First-principles data

formula	space group	method	enthalpy of formation [eV/atom]
Mg2ZnAs2	Fdd2	r2SCAN+rVV10	-0.54